Calculated properties

Calculations on a cubic HoTl(110)/cubic ZnS(110) stack with r2SCAN+rVV10 with HSE06 band edges (remark: this method failed a lab check: a barrier's change between two metals on one substrate; 4f levels left out) yield an electron barrier height of 1.35 eV and a hole barrier height of 2.06 eV. Calculations on a fcc Al(100)/tetragonal PrOCl(001) stack with r2SCAN+rVV10 with HSE06 band edges (remark: this method failed a lab check: a barrier's change between two metals on one substrate; 4f levels left out) yield an electron barrier height of 2.03 eV and a hole barrier height of 3.86 eV. With r2SCAN+rVV10 with HSE06 band edges, we obtain for a cubic PrB6(111)/rhombohedral YOF(0001) stack (remark: this method failed a lab check: a barrier's change between two metals on one substrate; 4f levels left out) an electron barrier height of 2.33 eV and a hole barrier height of 4.33 eV. Calculations on a cubic Fe(111)/cubic Cs2TeCl6(111) stack with r2SCAN+rVV10 with HSE06 band edges (remark: this method failed a lab check: a barrier's change between two metals on one substrate) yield an electron barrier height of 1.10 eV and a hole barrier height of 2.09 eV.